Simulation summary

r2SCAN+rVV10 run on lead fluoride (PbF4) (space group I4/mmm), neutral F monovacancy (1-fold site), 25-atom supercell, Pb-rich conditions (remark: doubtful: it includes the strain energy of another functional's geometry) finished: formation energy = -0.53 eV
GGA-PBE run on Sn3GeSi2 (space group P3m1), neutral Sn vacancy (next to 3 Ge and 1 Sn), 24-atom cell, from the pure elements (remark: doubtful) finished: formation energy = 2.12 eV
MACE-MPA-0 (machine-learned potential) run on Ti2CN (space group Pmm2), neutral antisite C on the N sublattice, 32-atom simulation cell, with respect to the elemental phases finished: formation energy = 2.36 eV
PET-OMat-S (machine-learned potential) run on Sc-Ta-Al compound Sc2Ta2Al3 (space group Cmmm), neutral antisite Ta on the Al sublattice, 28-atom simulation cell, with respect to the elemental phases finished: formation energy = 1.47 eV
PBE+D3(BJ) run on In4Te2SeS (space group P3m1), neutral antisite In on the Se sublattice, 32-atom simulation cell, with respect to the elemental phases (remark: doubtful) finished: formation energy = 2.53 eV
GGA-PBEsol run on Sn2GeS2Se4, neutral antisite Sn on the Se sublattice (site 3 of 4) in a sheet, 27-atom simulation cell, with respect to the elemental phases (remark: doubtful) finished: formation energy = 0.34 eV
r²SCAN run on byströmite (MgSb2O6), neutral antisite Sb on the Mg sublattice, 36-atom simulation cell, with respect to the elemental phases finished: formation energy = 7.73 eV
DFT-LDA run on MoWS2Te2 (space group P-6m2), neutral Mo monovacancy, 24-atom simulation cell, with respect to the elemental phases (remark: doubtful: it includes the strain energy of another functional's geometry) finished: formation energy = 2.75 eV
GGA-PBE run on Ni (space group I4/mmm), neutral interstitial H atom, +1.5% biaxial (001) strain, 27-atom supercell, elemental reference states finished: formation energy = 0.06 eV
r2SCAN+D4 run on Sb4SeTe5 (space group P1), neutral Te monovacancy (site 4 of 5), 30-atom simulation cell, with respect to the elemental phases (remark: doubtful: it includes the strain energy of another functional's geometry) finished: formation energy = 1.33 eV
SevenNet-0+D3(BJ) (machine-learned potential) run on In2CS (space group R3m), neutral C monovacancy, 28-atom simulation cell, with respect to the elemental phases finished: formation energy = -1.93 eV
MACE-MPA-0 (machine-learned potential) run on C49 HfSi2, neutral Si monovacancy (next to 6 Hf and 2 Si), 30-atom supercell, Hf-rich conditions finished: formation energy = 0.14 eV
GGA-PBE run on Ti-Cd-Pb compound Ti2CdPb (space group I4/mmm), neutral Cd interstitial, 32-atom simulation cell, with respect to the elemental phases finished: formation energy = 3.78 eV
GGA-PBEsol run on GeSi3O8 (space group Pmmm), neutral O interstitial, 36-atom simulation cell, with respect to the elemental phases finished: formation energy = 4.29 eV
AM05 run on Sn2SiGe3 (space group P3m1), neutral antisite Si on the Sn sublattice (site 1 of 4), 36-atom simulation cell, with respect to the elemental phases (remark: doubtful: it includes the strain energy of another functional's geometry) finished: formation energy = -0.14 eV
AM05 run on indium arsenide (InAs), neutral In interstitial, 32-atom supercell, In-rich conditions (remark: doubtful: it includes the strain energy of another functional's geometry) finished: formation energy = 2.55 eV
r2SCAN+rVV10 run on MoTaSe2Te2 (space group P-6m2), neutral Te interstitial, 24-atom simulation cell, with respect to the elemental phases (remark: doubtful: it includes the strain energy of another functional's geometry) finished: formation energy = 3.13 eV
PET-OMat-S (machine-learned potential) run on niobium molybdenum sulfide (NbMoS4) (space group P-3m1), neutral Nb monovacancy, 36-atom simulation cell, with respect to the elemental phases (remark: doubtful: it includes the strain energy of another functional's geometry) finished: formation energy = 5.65 eV
PET-OMat-S (machine-learned potential) run on hafnium zirconium titanium selenide (HfZrTiSe6) (space group P3m1), neutral Hf monovacancy, 36-atom simulation cell, with respect to the elemental phases (remark: doubtful: it includes the strain energy of another functional's geometry) finished: formation energy = 6.44 eV
MACE-MPA-0 (machine-learned potential) run on copper aluminum chromium sulfide (CuAlCr4S8) (space group F-43m), neutral S monovacancy (next to 3 Cr and 1 Cu), 28-atom simulation cell, with respect to the elemental phases finished: formation energy = 2.75 eV
GGA-PBE run on Ru4GeSi3 (space group R3), neutral Ru monovacancy (next to 1 Ge, 6 Ru and 6 Si), 32-atom simulation cell, with respect to the elemental phases (remark: doubtful: it includes the strain energy of another functional's geometry) finished: formation energy = 1.16 eV
rVV10 run on BiSnSbTe4 (space group C2/m), neutral antisite Te on the Sn sublattice, 42-atom simulation cell, with respect to the elemental phases finished: formation energy = 1.36 eV
GGA-PBEsol run on sodium manganese arsenide (NaMnAs) (space group P4/nmm), neutral Na monovacancy, 24-atom simulation cell, with respect to the elemental phases finished: formation energy = 1.10 eV
PET-OMAD-S+D3(BJ) (machine-learned potential) run on Zn3CdS2Se2 (space group Cm), neutral Se interstitial, +2.4% biaxial strain in the (11-20) plane of the ordered structure, 32-atom supercell, referenced to the pure elements finished: formation energy = 1.44 eV